DFT results

| Formula | Space group | Case | Functional | Remark | E_surf [J/m2] |
|---|---|---|---|---|---|
| In4SbP3 | P-43m | (210) surface | r²SCAN+rVV10 | - | 0.88 |
| MnRh3 | Pm-3m | (111) surface | DFT-r2SCAN | - | 2.01 |
| Sc5SbTe5 | C2/m | (010) surface | DFT-r2SCAN | - | 0.36 |
| SrHg2In2 | I4/mmm | (103) surface plane | DFT-r2SCAN | - | 0.66 |
| NbVInC | P-3m1 | (10-10) surface plane | DFT-PBEsol | - | 1.93 |
| CsCl-type YbPd | - | (221) surface plane | DFT-r2SCAN | - | 1.08 |
| AgIn2AsS2 | I-4m2 | (001) surface plane | DFT-r2SCAN | - | 0.26 |
| BiMnGaO5 | Pbam | (121) surface plane | r²SCAN+U | - | 1.02 |
| Ba3Cu4As4 | C2/m | (111) surface plane | DFT-r2SCAN | perhaps lowered by a distortion | 0.62 |
| Ba2SrSb2 | P21/c | (001) surface plane | r²SCAN+rVV10 | perhaps lowered by a distortion | 0.52 |
| Zr6AlO | R-3 | (3-2-12) surface plane | DFT-r2SCAN | - | 1.60 |
| Cs2LiNbTe4 | Fddd | (001) surface | r²SCAN+rVV10 | - | 0.14 |
| Zn2GeSiN4 | P21 | (302) surface plane | DFT-r2SCAN | may be polar | 2.13 |
| RuIr2 | Immm | (010) surface plane | DFT-r2SCAN | - | 3.23 |
| BeCdSn2P4 | I-4 | (101) surface plane | DFT-r2SCAN | may be polar | 0.90 |
| CaIn2 | P63/mmc | (10-13) surface | DFT-r2SCAN | - | 0.84 |
| Mn5Co | Cmmm | (001) surface plane | DFT-r2SCAN | - | 1.80 |
| Sc2PdIn8 | P4/mmm | (100) surface | DFT-r2SCAN | - | 0.76 |
| CaAgZn | C2/m | (31-2) surface | DFT-r2SCAN | - | 0.77 |
| Fe3GaAl | R-3m | (02-21) surface plane | DFT-r2SCAN | perhaps lowered by a distortion | 1.75 |
| Cu2CdGeTe3S | Cm | (010) surface plane | DFT-r2SCAN | - | 0.46 |
| CePdIn4 | Cmcm | (010) surface | DFT-r2SCAN | - | 0.88 |
| AuCu3-type YbIn3 | - | (221) surface plane | DFT-r2SCAN | - | 0.86 |
| UNi4Pt | F-43m | (311) surface plane | DFT-r2SCAN | - | 2.21 |
| Ge8Se7S | P-1 | (-112) surface plane | r²SCAN+rVV10 | - | 0.33 |
| HfTi2N | C2/m | (001) surface plane | DFT-r2SCAN | - | 2.35 |
| Zr5ZnSn3 | P63/mcm | (10-10) surface plane | DFT-r2SCAN | - | 1.44 |
| Sm2MgPtO6 | P21/c | (111) surface | DFT-r2SCAN | - | 1.69 |
| SrCdBi2 | I4/mmm | (118) surface plane | DFT-r2SCAN | - | 0.50 |
| Ta4NiAl | P4/mcc | (201) surface plane, without spin polarization | DFT-r2SCAN | - | 2.83 |
| Mg2TeO5 | Cmcm | (100) surface | DFT-r2SCAN | - | 0.93 |
| ZrNbC2 | R-3m | (10-14) surface | DFT-r2SCAN | - | 1.58 |